Calculated properties

1. titanium trialuminide, (111)-oriented film, about 11 Å thick, with Ir for the outermost Al: HSE calculated band gap E_g 0.00 eV
2. Sr2ZnGeN(010) slab in No. 11, 5.6 Å film: r²SCAN calculated band gap E_g 0.00 eV
3. UMn4P2(001) slab in No. 136, 8.9 Å film: HSE (remark: doubtful) calculated band gap E_g 0.00 eV
4. Pb5S2I6 in No. 12, two-dimensional structure, 3 layers: vdW-DF3-opt2 calculated band gap E_g 1.76 eV; vs expt.: bulk Pb5S2I6 (C2/m): optical gap = 2.0 eV (approximate value, reflection spectra)
5. Co2NiSi3(10-10) slab in No. 164, 13.5 Å film: GGA-PBEsol calculated band gap E_g 0.00 eV
6. K4In3GaS8 in No. 1: HSEsol calculated band gap E_g 3.15 eV
7. HgTlCl in No. 129: r2SCAN+SOC calculated band gap E_g 0.00 eV
8. In3GaAl2As6 in No. 8: HSE calculated band gap E_g 1.23 eV
9. Cu4Ge2SeS5 in P1: r²SCAN calculated band gap E_g 0.33 eV
10. Mg4PdAu2(0001) slab in No. 166, 7.3 Å film: HSE calculated band gap E_g 0.00 eV
11. ZrAgAl, (100)-oriented film, about 11 Å thick, with Pd for the outermost Ag: mBEEF calculated band gap E_g 0.00 eV
12. Cu2Al, (001)-oriented film, about 11 Å thick: HISS calculated band gap E_g 0.00 eV
13. Ti3RhCo5Ir3 in No. 10: GGA-PBEsol calculated band gap E_g 0.00 eV
14. La2TaN3O in Immm, (100) surface, 5.9 Å film: HSE calculated band gap E_g 1.36 eV
15. Ba2La4As3N2 in I4/mmm, (101) surface, 4.8 Å film: HSE calculated band gap E_g 0.00 eV
16. La3V2N6 in No. 139: PBEsol+DMFT calculated band gap E_g 0.00 eV
17. HfZrAg in No. 107: HISS calculated band gap E_g 0.00 eV
18. Ag8Ge(100) slab in No. 139, 8.6 Å film: DFT-LDA calculated band gap E_g 0.00 eV
19. SrV2O6 in C2/m, (110) surface, 13.4 Å film: revTPSS calculated band gap E_g 2.53 eV
20. Mg2NbAs3 in No. 36: HLE17 calculated band gap E_g 0.00 eV
21. MoPt in No. 123: HSE calculated band gap E_g 0.00 eV
22. ruthenium trioxide in No. 182: GGA-PBEsol calculated band gap E_g 0.00 eV
23. AuCu5(100) slab in No. 65, 5.5 Å film: r2SCAN+SOC calculated band gap E_g 0.00 eV
24. BaGa3(10-11) slab in No. 194, 10.9 Å film: HISS+SOC calculated band gap E_g 0.00 eV
25. In3Ga2As4Sb in R3m, (11-20) surface, 4.2 Å film: HISS calculated band gap E_g 2.23 eV
26. Pd3Cu, (0001) film, about 9 Å thick: HSE calculated band gap E_g 0.00 eV
27. Fe4CoGa(110) slab in No. 123, 8.1 Å film: HSE12s calculated band gap E_g 0.00 eV
28. MgGe2O5 in No. 15: GGA-PBEsol calculated band gap E_g 2.32 eV
29. Fr2AsOF5(100) slab in No. 107, 9.5 Å film: TASK calculated band gap E_g 5.12 eV
30. HfTaSnSe6 in No. 8, two-dimensional structure, 2 layers: rVV10 calculated band gap E_g 0.00 eV
31. NbNi2Al3 in P4/mmm, (110) surface, 8.1 Å film: HSE calculated band gap E_g 0.00 eV
32. Pb4Cd2Se5Te in P-3m1: GGA-PBEsol calculated band gap E_g 0.21 eV